First-principles data

r2SCAN predicts that Ba2TiO2S2 in P21/m has a density of 4.184 g/cm³, a mean distance to the nearest neighbour of 2.181 Å, a lattice constant a of 6.510 Å, a lattice constant b of 5.988 Å, a lattice constant c of 8.648 Å and a β of the conventional cell of 99.67 °.